First-principles data

MnZr(AsO4)2 (I-4m2, No. 119), temp. 600 K | r²SCAN+U | lattice thermal conductivity within one 100 nm grain (a): 2.8 W/(m K) | lattice thermal conductivity within one 100 nm grain (b): 2.8 W/(m K) | lattice thermal conductivity within one 100 nm grain (c): 3.5 W/(m K)
HfPtGe (Pnma), holes | r²SCAN+SOC (remark: The undoped crystal's own electrons and holes change the coefficient by 10 μV/K or more up to 10²⁰ per cm³ at 300 K, up to 10²¹ at 600 K and up to 10²¹ at 900 K, and the second set's often at heavier doping and lower temperature too. Those values, of which some even have their sign reversed, hang on the overlap, and on giving electrons and holes the same relaxation time. HSE06 gives these bands no gap) | Seebeck coefficient at 300 K (doping 1e+18 per cm³): -17 μV/K | Seebeck coefficient at 300 K (doping 1e+19 per cm³): -14 μV/K | Seebeck coefficient at 300 K (doping 1e+20 per cm³): 21 μV/K | Seebeck coefficient at 300 K (doping 1e+21 per cm³): 54 μV/K